Calculations on Si₃N₄ (space group P6₃/m, hexagonal) (β-Si3N4-type structure, in uniaxial strain normal to (0001), lateral lattice held) with r2SCAN yield a minimum eigenvalue of the acoustic tensor at 21% tensile strain of 52.3 GPa.

Calculations on TiAl (space group P4/mmm) (L10 structure, in tension along [001], other stresses relaxed) with r2SCAN yield a minimum eigenvalue of the acoustic tensor at 12.5% tensile strain of 6.5 GPa and a minimum eigenvalue of the acoustic tensor at 17.5% tensile strain of 2.7 GPa.

Calculations on Ge (space group Fd-3m, cubic) (under a constant hydrostatic pressure of 8 GPa, in tension along [100], other stresses relaxed, stress and strain counted from the hydrostatic state) with r2SCAN yield a minimum eigenvalue of the acoustic tensor at 15% tensile strain of 12.0 GPa and a minimum eigenvalue of the acoustic tensor at 20% tensile strain of 3.7 GPa.

With r2SCAN, we obtain for TiN (space group Fm-3m, cubic) (in compression along [111], other stresses relaxed) a minimum Christoffel stiffness over all directions and polarizations (18% strain in compression) of 62.0 GPa.

With r2SCAN, we obtain for RuAl (space group Pm-3m, cubic) (in compression along [100], other stresses relaxed) (remark: the structure may change to another form before the highest stress; past the first instability in r2SCAN) a minimum Christoffel stiffness over all directions and polarizations (19.5% strain in compression) of -162.9 GPa and a minimum Christoffel stiffness over all directions and polarizations (30% strain in compression) of -108.0 GPa.

With r2SCAN, we obtain for PtAl2 (space group Fm-3m) (fluorite-type structure, in tension along [111], other stresses relaxed) a minimum eigenvalue of the acoustic tensor at 10% tensile strain of 7.0 GPa and a minimum eigenvalue of the acoustic tensor at 15% tensile strain of 0.8 GPa.

Calculations on Cu (space group Fm-3m) (in shear on (110) along [1-10], other stresses relaxed) with r2SCAN yield a stiffness of the softest long-wavelength acoustic mode at a shear strain of 12.2% of 12.8 GPa.

Calculations on NiAl (space group Pm-3m, cubic) (in uniaxial strain normal to (111), lateral lattice held) with r2SCAN (remark: past the first instability in r2SCAN) yield a minimum eigenvalue of the acoustic tensor at 15% tensile strain of 16.1 GPa and a minimum eigenvalue of the acoustic tensor at 18% tensile strain of 9.3 GPa.

Calculations on Ru (space group P63/mmc) (in shear on (10-10) along [0001], other stresses relaxed) with r2SCAN yield a stiffness of the softest long-wavelength acoustic mode at a shear strain of 12.2% of 35.8 GPa.

Calculations on Pd (space group Fm-3m) (in shear on (111) along [11-2], other stresses relaxed) with r2SCAN (remark: a lower, probably false magnetic state was set aside) yield a stiffness of the softest long-wavelength acoustic mode at a shear strain of 17.5% of 7.4 GPa.

Calculations on Ta (space group Im-3m, cubic) (in shear on (110) along [1-11], other stresses relaxed) with r2SCAN (remark: the structure may change to another form before the highest stress) yield a stiffness of the softest long-wavelength acoustic mode at a shear strain of 21% of 6.9 GPa.

Calculations on Si (space group Fd-3m) (in compression along [110], other stresses relaxed) with r2SCAN yield a minimum Christoffel stiffness over all directions and polarizations (14% strain in compression) of 5.7 GPa.